First-principles data

MgCu2O4 (C2/c), neutral antisite Cu on the Mg sublattice, 28-atom host supercell; r2SCAN meta-GGA; total spin moment per cell 1 μB; largest on-site spin moment 0.642 μB
copper cobalt tin sulfide (I-42m), Fe-for-Co substitution, 1/4 substitution; WC; total spin moment per cell 0.989 μB; largest on-site spin moment 3.155 μB
manganese(II) metaphosphate (P-31m), Cl-for-O substitution, 1/18 substitution; DFT (PBEsol); total spin moment per cell 14 μB; largest on-site spin moment 4.489 μB
WMo3Se4Te4 (Imm2), neutral F interstitial, 24-atom cell; DFT (PBE) (remark: doubtful); total spin moment per cell 0.000 μB; largest on-site spin moment 0.000 μB
barium zirconate (I4/mcm), As-for-O substitution (site 1 of 2), 1/18 substitution; DFT (PBE) (remark: doubtful); total spin moment per cell 0.112 μB; largest on-site spin moment 0.039 μB
poitevinite (H2CuSO5), N-for-O substitution (site 2 of 5), with 10% nitrogen; LDA+U; total spin moment per cell 1 μB; largest on-site spin moment 0.741 μB
B4 magnesium oxide, N-for-O substitution, with 2.78% nitrogen; PBEsol+D3(BJ); total spin moment per cell 1 μB; largest on-site spin moment 0.497 μB
Mg2SnSiN4 (I-4), neutral Mg monovacancy (site 2 of 2), 32-atom host supercell; mBJ; total spin moment per cell 2 μB; largest on-site spin moment 0.389 μB
Pt3SSe5, N-for-S substitution in a sheet, 1/4 substitution; DFT (PBEsol); total spin moment per cell 1 μB; largest on-site spin moment 0.490 μB
ordered Ge0.25Si0.75O2 (Cmmm), Ag-for-Si substitution (site 1 of 2), 1/6 substitution; revTPSS (remark: doubtful); total spin moment per cell 0.500 μB; largest on-site spin moment 0.184 μB
CuAu-ordered In0.5Ga0.5Sb (P-4m2), neutral Ga monovacancy, 32-atom host supercell; r²SCAN+D4 (remark: doubtful: the moment doesn't fit the electron count, so bands are partly filled on this k-mesh); total spin moment per cell 0.673 μB; largest on-site spin moment 0.037 μB
GaAlN2 (R-3m), neutral N interstitial, 32-atom cell; PBEsol+D3; total spin moment per cell 0.903 μB; largest on-site spin moment 0.089 μB
Ca2Ge (I4/mmm), neutral Ge interstitial, under +1.5% of biaxial strain in the (001) plane, 24-atom cell; DFT (PBE) (remark: doubtful); total spin moment per cell 0.345 μB; largest on-site spin moment 0.068 μB
boron phosphide, O-for-P substitution in a sheet, 1/16 substitution; DFT (PBEsol) (remark: doubtful); total spin moment per cell 1 μB
Mg2SnSe3 (Immm), Bi-for-Sn substitution, 1/5 substitution; PW91 (remark: doubtful); total spin moment per cell 0.000 μB; largest on-site spin moment 0.000 μB
La2GaAlO6 (R-3), Ba-for-La substitution, 1/6 substitution; r2SCAN meta-GGA (remark: doubtful); total spin moment per cell 1 μB; largest on-site spin moment 0.152 μB